DFT results

| compound | space group | experiment | method | result |
|---|---|---|---|---|
| LaNpO₄(OH)₂ | P-1 | - | r2SCAN shifted to the HSE06 gap | RI at 589 nm (61° from the c axis) 1.82; n (λ = 589 nm, E at 27° to a) 2.09; RI at 589 nm (52° from the c axis) 2.12 |
| FrCuBr₃ | I4/mmm | - | r2SCAN+rVV10 shifted to the HSE06 gap | ordinary refractive index at 589 nm 0.83; refractive index along the c axis at 589 nm 1.91 |
| MgSn(AsO₄)₂ | C2/m | - | r2SCAN shifted to the HSE06 gap | b-axis refractive index at 589 nm 1.79; n (λ = 589 nm, E at 20° to a) 1.79; RI at 589 nm (21° from the c axis) 1.84 |
| Ag₂PbSnCl₆ | R3 | - | r2SCAN shifted to the HSE06 gap+SOC | ordinary refractive index at 589 nm 2.16; refractive index along the c axis at 589 nm 2.08 |
| PbPaWO₆ | P-31c | - | r2SCAN shifted to the HSE06 gap | ordinary refractive index at 589 nm 3.40; refractive index along the c axis at 589 nm 2.09 |
| Tl₂U₂O₇ | C2/m | - | r2SCAN shifted to the HSE06 gap+SOC | b-axis refractive index at 589 nm 2.08; RI at 589 nm (50° from the c axis) 2.23; n (λ = 589 nm, E at 29° to a) 2.25 |
| Na₂Ce₂NpS₆ | C2/m | - | r2SCAN+rVV10 shifted to the HSE06 gap | index of refraction at 589 nm for light polarized perpendicular to the ab-plane 2.10; refractive index at 589 nm for light polarized along a 2.86; b-axis refractive index at 589 nm 2.88 |
| MnAlGeO5 | Pnnm | - | r2SCAN+U shifted to the HSE06 gap | refractive index at 589 nm for light polarized along a 1.74; b-axis refractive index at 589 nm 1.83; refractive index along the c axis at 589 nm 1.88 |
| Hg₂GeTe₄ | I-4 | - | r2SCAN shifted to the HSE06 gap+SOC | ordinary refractive index at 589 nm 3.98; refractive index along the c axis at 589 nm 3.90 |
| PbTiO3 | R-3c | PbTiO3 (P4mm): refractive index 2.5637 (at 1152 nm, in the basal plane, 298 K), refractive index 2.7744 (at 488 nm, along c, 298 K) | r2SCAN shifted to the HSE06 gap | ordinary refractive index at 589 nm 2.76; refractive index along the c axis at 589 nm 2.75 |
| C₂₅H₃₄O₃ | P1 | - | r2SCAN+rVV10 shifted to the HSE06 gap | RI at 589 nm (33° from the c axis) 1.63; n (λ = 589 nm, E at 18° to a) 1.67; 589 nm refractive index along an indicatrix axis inclined at 21° to b 1.73 |
| In₃Al₁₃S₂₁ | Cm | - | r2SCAN shifted to the HSE06 gap | n (λ = 589 nm, E at 3° to a) 2.31; b-axis refractive index at 589 nm 2.32; refractive index approximately perpendicular to (001) at a wavelength of 589 nm 2.32 |
| TlAcI | R-3m | - | r2SCAN+rVV10 shifted to the HSE06 gap | ordinary refractive index at 589 nm 3.50; refractive index along the c axis at 589 nm 3.74 |
| BaAu₂SiTe₄ | I222 | - | r2SCAN+rVV10 shifted to the HSE06 gap | refractive index at 589 nm for light polarized along a 3.88; b-axis refractive index at 589 nm 3.45; refractive index along the c axis at 589 nm 3.23 |
| K2SrAsS4 | P1 | - | r2SCAN+rVV10 shifted to the HSE06 gap | 589 nm refractive index along an indicatrix axis inclined at 55° to b 2.10; n (λ = 589 nm, E at 48° to a) 2.19; RI at 589 nm (29° from the c axis) 2.28 |
| SrBiAuTe3 | P21/m | - | r2SCAN+rVV10 shifted to the HSE06 gap | n (λ = 589 nm, E at 4° to a) 4.37; b-axis refractive index at 589 nm 4.89; refractive index approximately perpendicular to (001) at a wavelength of 589 nm 5.19 |
| RbVS₂ | C2/c | - | r2SCAN+rVV10 shifted to the HSE06 gap | RI at 589 nm (6° from the c axis) 2.15; n (λ = 589 nm, E at 36° to a) 2.43; principal refractive index at 589 nm approximately along b* 5.09 |
| Rb₂Y₂US₆ | C2/m | - | r2SCAN+rVV10 shifted to the HSE06 gap | index of refraction at 589 nm for light polarized perpendicular to the ab-plane 1.99; n (λ = 589 nm, E at 5° to a) 2.15; 589 nm refractive index along an indicatrix axis inclined at 5° to b 2.16 |
| Ba3PbTe4 | Pmmm | - | r2SCAN+rVV10 shifted to the HSE06 gap | refractive index at 589 nm for light polarized along a 3.08; b-axis refractive index at 589 nm 3.89; refractive index along the c axis at 589 nm 2.99 |
| Cu₂VO₄(OH) | P2₁2₁2₁ | - | r2SCAN shifted to the HSE06 gap | refractive index at 589 nm for light polarized along a 2.09; b-axis refractive index at 589 nm 2.24; refractive index along the c axis at 589 nm 2.16 |
| Sc₂Hf₂O₇ | C2/m | - | r2SCAN shifted to the HSE06 gap | refractive index approximately perpendicular to (001) at a wavelength of 589 nm 1.90; b-axis refractive index at 589 nm 1.91; n (λ = 589 nm, E at 5° to a) 1.95 |
| C12H24INaO6 | R-3 | - | r2SCAN+rVV10 shifted to the HSE06 gap | ordinary refractive index at 589 nm 1.63; refractive index along the c axis at 589 nm 1.64 |
| C₁₇H₁₃ClN₄O | P-1 | - | r2SCAN+rVV10 shifted to the HSE06 gap | 589 nm refractive index along an indicatrix axis inclined at 48° to b 1.54; RI at 589 nm (39° from the c axis) 2.07; 589 nm refractive index along an indicatrix axis inclined at 42° to b 2.65 |
| Te₂SeO₇ | Pmn2₁ | - | r2SCAN+rVV10 shifted to the HSE06 gap | refractive index at 589 nm for light polarized along a 2.04; b-axis refractive index at 589 nm 2.09; refractive index along the c axis at 589 nm 2.03 |
| NaBrF₂ | P6₃/mmc | - | r2SCAN shifted to the HSE06 gap | ordinary refractive index at 589 nm 1.45; refractive index along the c axis at 589 nm 1.91 |
| TlCaUBr₆ | P-31c | - | r2SCAN+U shifted to the HSE06 gap | ordinary refractive index at 589 nm 1.90; refractive index along the c axis at 589 nm 1.88 |
| SrPb₂I₆ | C2/m | - | r2SCAN shifted to the HSE06 gap+SOC | RI at 589 nm (37° from the c axis) 2.47; n (λ = 589 nm, E at 46° to a) 2.55; b-axis refractive index at 589 nm 2.61 |
| C₆H₂KN₃O₇ | P2₁/m | - | r2SCAN+rVV10 shifted to the HSE06 gap | n (λ = 589 nm, E at 44° to a) 1.50; b-axis refractive index at 589 nm 2.31; RI at 589 nm (33° from the c axis) 2.62 |
| SrYCuSe₃ | Pnma | - | r2SCAN shifted to the HSE06 gap | refractive index at 589 nm for light polarized along a 2.77; b-axis refractive index at 589 nm 2.78; refractive index along the c axis at 589 nm 2.69 |
| C₂₄H₁₆Cl₄Hg₂N₆ | P-1 | - | r2SCAN+rVV10 shifted to the HSE06 gap | n (λ = 589 nm, E at 49° to a) 1.81; RI at 589 nm (47° from the c axis) 2.07; n (λ = 589 nm, E at 43° to a) 2.16 |
| Ba3W2O9 | R-3m | - | r2SCAN shifted to the HSE06 gap | ordinary refractive index at 589 nm 2.24; refractive index along the c axis at 589 nm 2.12 |
| C10H12S4 | P-1 | - | r2SCAN+rVV10 shifted to the HSE06 gap | RI at 589 nm (26° from the c axis) 1.68; index of refraction at 589 nm for polarization perpendicular to the ac-plane 2.09; n (λ = 589 nm, E at 36° to a) 2.26 |